Simulation summary

Compound  Symmetry  Case  Method  Remark  ΔE_sub [eV]
Hf4MoPd  P4/mmm  Y substituting for Hf (next to 9 Hf, 1 Mo and 4 Pd), 1 in 16  OFR2  doubtful: it includes the strain energy of another functional's geometry  0.38